crystal	space group	functional	length of lattice vector a [angstrom]	lattice parameter b [angstrom]	unit-cell parameter c [angstrom]	mass density [g cm⁻³]	mean nearest-neighbour (NN) spacing [angstrom]	interaxial angle β in the conventional cell [deg]
ordered GdTa₀.₅Nb₀.₅O₄	P2, No. 3	PBEsol	5.148	5.465	5.332	7.986	1.980	96.73